{"formula": "dissociation of adsorbed CHCHC into adsorbed CCHC and H on CN-precovered Rh(111) (2.0 CN per nm²)", "case": "1.01 nm² cell", "xc": "optB88-vdW//rev-vdW-DF2", "remark": "the same calculation in rev-vdW-DF2 missed its lab check on clean surfaces' barriers", "transition-state energy relative to the adsorbed reactant [eV]": 0.90, "Ea,rev (from separately adsorbed products) [eV]": 0.46, "transition-state destabilisation relative to the clean surface, both energies referenced to the gas (positive = less stable) [eV]": 0.04}
{"formula": "the gas-phase dissociation MoOClI → MoClI + O", "xc": "CCSD(T)//ωB97X-D3(BJ)", "remark": "not checked against measurements; some of this molecule's thresholds have a large triples correction", "bond dissociation energy at 0 K [eV]": 6.76}
{"formula": "dissociation of adsorbed SiH4 into adsorbed SiH3 and H on Ru(10-15)", "xc": "RPBE//rev-vdW-DF2", "remark": "it probably has a faster way to split; no saddle, as the path falls straight to the products; a reactant or product has no intact minimum", "apparent activation energy along the proposed path, relative to the reactant in the gas phase [eV]": -2.05}
{"formula": "otherwise Cl-covered Si(001)-2×1", "case": "reaction Br* + H* → HBr(g) (recombinative desorption) at the two atoms of one dimer (Si-Br and Si-H), 2.36 nm² cell", "xc": "r2SCAN+rVV10", "remark": "the saddle may be that of another motion", "zero-point correction to the activation barrier [eV]": -0.05}